| Crystal | Space group | Theory | ΔEf [eV per atom] |
|---|---|---|---|
| Zr₃Mg₅ | I4/mmm, no. 139 | r²SCAN | 0.1 |